DFT results

With r2SCAN+rVV10, we obtain for the reaction [C11H19O2]* + Hf(NMe2)4 → NMe2* + [C11H19O2]Hf(NMe2)3* (Hf(NMe2)4 = tetrakis(dimethylamido)hafnium) at a full inhibitor layer of 2,2,6,6-tetramethyl-3,5-heptanedione (enol) (bound by Hthd + OH* → C11H19O2* + H2O; 1.4 per nm²), less one molecule per cell, on amorphous SiO₂ film surface with an areal OH density of 4.1/nm² (1.45 nm² supercell) (remark: not checked against measurements; from a constrained structure, not a true saddle; one patch of a glass that a learned potential made; the slab has a lower form) a ΔE_TS (vs. separated reactants) of 0.79 eV and an energy barrier with respect to the adsorbed state of 1.98 eV.